Calculated properties

Task: estimate the PBEsol on rescaled r2SCAN geometries result for S trapped at a vacancy of Si in orthorhombic RhSi (rhodium silicide) in Pnma (S coordinated by 6 Rh and 2 Si, vacancy formation energy included, S from H2S releasing H2, removed Si referenced to elemental Si) (remark: not checked against measurements).
Answer: solution energy without ZPE correction 1.60 eV and energy of solution corrected for zero-point vibrations using r2SCAN frequencies 1.52 eV

Task: estimate the r2SCAN+rVV10 on rescaled r2SCAN geometries result for an argon interstitial defect in cubic Ni3Si (trinickel silicide) in Pm-3m (most stable position, referenced to gas-phase Ar) (remark: not checked against measurements; the lowest interstitial has a host atom off its site, which may take a high barrier to reach; in the undisturbed crystal it would dissolve less, bind to vacancies more strongly and perhaps move faster; the small cell strains the interstitial, raising its energy).
Answer: solution energy without ZPE correction 11.86 eV and energy of solution corrected for zero-point vibrations using r2SCAN frequencies 11.90 eV